Within ωB97X-D3(BJ), gaseous PI2 (name: phosphorus diiodide) is found to have a P–I distance (center to ligand) of 2.387 Å and an iodine–phosphorus–iodine angle of 102 °.